DFT results

Compound	Space group	Functional	Calculated bandgap [eV]
MgCdTe2	Pmc21	hybrid DFT (HSE06)	2.42